DFT results

* In2O3–ZnO–Ga2O3–Al2O3 glass (21.9 mol% In2O3, 43.8 mol% ZnO, 20.3 mol% Ga2O3, 14.1 mol% Al2O3): r2SCAN+rVV10 (remark: a learned potential made the glass) average Born effective charge of Al 2.78 e, average Born effective charge of Ga 2.88 e, average Born effective charge of In 3.19 e, average Born effective charge of O -2.01 e, average Born effective charge of Zn 2.12 e
* amorphous Zr2Al2O7: DFT-r2SCAN (remark: a learned potential made the glass) static dielectric constant 15.85, optical dielectric constant 3.96
* amorphous AsSe (atomic ratio As:Se = 11:89): r2SCAN with HSE06's shift (remark: a learned potential made the glass; this method failed a lab check: Tauc gap, between like materials) theoretical optical band gap (Tauc) 1.428 eV
* amorphous SnGeTe (atomic ratio Sn:Ge:Te = 8:28:64): r2SCAN with HSE06's shift (remark: a learned potential made the glass) n(1550 nm) 4.705